When the reaction Rh(Cp)* + O* → Rh* + cyclo[CH(O)CHCHCHCH]* on Rh(111) is calculated with harmonic transition-state theory on rev-vdW-DF2 (remark: this method missed its lab check on barriers; the saddle is only one stage's, and another may be higher; DFT didn't follow the whole path), the 200 °C forward rate constant per site at unit coverages, log10(k/s⁻¹) is -10.4, the 300 °C forward rate constant per site at unit coverages, log10(k/s⁻¹) is -6.5, the 400 °C forward rate constant per site at unit coverages, log10(k/s⁻¹) is -3.8 and the log₁₀(k_−1/s⁻¹), reverse step, per site with θ = 1 for each reacting adsorbate, T = 300 °C is 4.0.
We ran harmonic transition-state theory on RPBE//rev-vdW-DF2 on the reaction Ru(EtCp)(dmpd)* → Ru(dmpd)* + (EtCp)* on Ru(0001) precovered with 0.6 dmpd per nm² (1.59 nm² cell, dmpd: 2,4-dimethylpentadienyl) (remark: DFT didn't follow the whole path; the saddle is mainly another motion than the bond's breaking; may be too fast, as any rise to the separated fragments isn't counted; the reactant is unbound in this method, so this means little) and found that its log10 k_fwd (s⁻¹) at 200 °C is -2.2, its log10 k_fwd (s⁻¹) at 300 °C is 0.3 and its log10 k_fwd (s⁻¹) at 400 °C is 2.1.
When the dissociation of adsorbed BF into adsorbed B and F on Mo(111) is calculated with harmonic transition-state theory on optB88-vdW//rev-vdW-DF2 (remark: the same calculation in rev-vdW-DF2 missed its lab check on barriers), the log10 k_fwd (s⁻¹) at 200 °C is 5.2, the log10 k_fwd (s⁻¹) at 300 °C is 6.4, the log10 k_fwd (s⁻¹) at 400 °C is 7.3 and the log₁₀(k_−1/s⁻¹), reverse step, per site with θ = 1 for each reacting adsorbate, T = 300 °C is 5.0.
We ran harmonic transition-state theory on r²SCAN+rVV10//rev-vdW-DF2 on the elementary step *AlH(N(CH₃)₃) → *AlH + *N(CH₃)₃ on the (111) surface of iridium (remark: the same calculation in rev-vdW-DF2 missed its lab check on barriers; a bond is so stretched that an adsorbate may be little more than its pieces; the barrier may be far too high, as the path may not begin at the reactant's lowest pose) and found that its log10 k_fwd (s⁻¹) at 200 °C is -3.5, its log10 k_fwd (s⁻¹) at 300 °C is -0.5 and its log10 k_fwd (s⁻¹) at 400 °C is 1.6.
When SiH₃F(ads) → SiH₃(ads) + F(ads) on Si-terminated tetragonal MoSi₂(112) is calculated with harmonic transition-state theory on r²SCAN+rVV10//rev-vdW-DF2 (remark: the same calculation in rev-vdW-DF2 missed its lab check on barriers), the log10 k_fwd (s⁻¹) at 200 °C is 4.3, the log10 k_fwd (s⁻¹) at 300 °C is 5.6, the log10 k_fwd (s⁻¹) at 400 °C is 6.5, the log₁₀(k_−1/s⁻¹), reverse step, per site with θ = 1 for each reacting adsorbate, T = 300 °C is -5.2 and the common logarithm of the reaction probability per molecule striking the surface from the gas at 300 °C is -6.9.